Calculated properties

Within r²SCAN+rVV10, the reaction Si-O + H2 → Si-H + H-O of one molecule with one Si-O bond in porous methylated silica glass (SiCOH) containing two CH3 groups per three Si (modeled by Si27C18O45H54) (in the reactant complex for cleavage of one typical Si–O bond (length 1.61 Å, Si–O–Si angle 143°, Si center bound to 4 O, departing O to 2 Si)) (remark: the glass is a bond-switching model) is found to have a distance of the departing oxygen atom from the attacked silicon atom of 1.61 Å, a distance from the molecule-derived attacking H to the attacked Si site of 3.63 Å, a distance d(H–H) between the molecule's attacking atom and the atom being transferred of 0.74 Å and an O···H distance (leaving atom to transferred atom) of 2.87 Å.
Within r²SCAN+rVV10, the reaction Si-O + H2O → Si-OH + H-O of one molecule with one Si-O bond in densified amorphous SiO2 (at one 1.62 Å bond picked for a low transition state, with the attacked Si bonded to 4 O, and the leaving O to 2 Si at an angle of 138° to the bond, in the product) (remark: the glass is a bond-switching model) is found to have a distance of the departing oxygen atom from the attacked silicon atom of 2.24 Å, a Si(attacked)–O(molecule) distance of 1.63 Å, an O–H distance (O from the molecule, H the transferred atom) of 3.38 Å and an O···H distance (leaving atom to transferred atom) of 0.97 Å.